Th2C (P-3m1), dilute O solute by DFT (r2SCAN) -> ΔH_sol(O on C site) -5.04 eV, solution energy of O on the C site at saturation 1.25 eV, volume change per O atom substituting for C -3.2 Å^3
W3TaC4 (P-6m2), dilute O impurity by DFT (r2SCAN) -> ΔH_sol(O on C site) -3.93 eV, solution energy of O on the C site at saturation -0.01 eV, volume change per O atom substituting for C -0.5 Å^3
GaAl2C (P63/mmc), dilute O solute by DFT (r2SCAN) -> ΔH_sol(O on C site) -5.23 eV, solution energy of O on the C site at saturation 0.29 eV, volume change per O atom substituting for C -5.7 Å^3
Mo2Nb7C8 (C2/m), dilute O impurity by DFT (r2SCAN) -> ΔH_sol(O on C site) -2.48 eV, solution energy of O on the C site at saturation 1.06 eV, volume change per O atom substituting for C -0.3 Å^3